Calculated properties

Task: estimate the HSE06 hybrid DFT result for BiGeTe3 (R-3).
Answer: calculated least direct gap 1.21 eV, calculated band gap with spin-orbit coupling 0.53 eV, density 6.04 g/cm³ and energy above competing phases -31 meV/atom

Task: estimate the r2SCAN meta-GGA result for the rhombohedral Ge$_{3}$Te$_{4}$ (0001) surface (R$\bar{3}$m).
Answer: work function 4.91 eV